Calculated properties

At the r2SCAN level, Cs2Li3H5 (space group C2/m, no. 12) shows a formation energy of -0.3 eV per atom.
According to SCAN, RuRh2Pd (space group P4/mmm, no. 123) has a formation energy of 0.0 eV per atom.
At the rev-vdW-DF2 level, Pb3STe2 (space group Imm2, no. 44) (constrained to the Hg3STe2 lattice) (remark: doubtful: the cells may differ in a second way, such as a distortion that only some of them made, so their differences needn't come from the stated change; without LO-TO splitting) shows a highest zone-center phonon frequency of 236 cm⁻¹.
At the r2SCANh level, Ga2AlSbAs2 (space group Cm, no. 8) shows a calculated smallest direct gap of 1.469 eV.
According to r2SCAN, Ta3NbSb4O4 (space group P1, no. 1) has a density of states within about 0.4 eV of the Fermi level of 0.381 states/eV per atom.
At the PBEsol level, HfNbFe (space group Imma, no. 74) shows a formation energy of -0.2 eV per atom.
At the TASK level, Ag3UO4 (space group I4/mmm, no. 139) (remark: doubtful) shows a density of states within about 0.2 eV of the Fermi level of 0.270 states/eV per atom and a spin polarisation near the Fermi level of 93.87 %.
At the r2SCAN+D3(BJ) level, γ′-gallium monoselenide shows a calculated band gap of 1.3 eV. When GaSe (ε, P-6m2) is measured, the band gap is 1.97 eV (single crystal, indirect, optical absorption).
At the PBEsol level, Li2CdCl2Br2 (space group Cmmm) shows a calculated smallest direct gap of 3.136 eV.
At the BEEF-vdW level, Y2PtAu (space group Amm2, no. 38) (constrained to the Y2PtCu lattice) shows a calculated band gap of 0.0 eV.
At the TM level, Cd2HfSnO6 (space group R3, no. 146) (+3% biaxial strain parallel to (0001)) shows a volume of 13 Å³ per atom.
According to r2SCAN, Ir2AuZn3 (space group Cmmm, no. 65) has a formation energy of -0.2 eV per atom.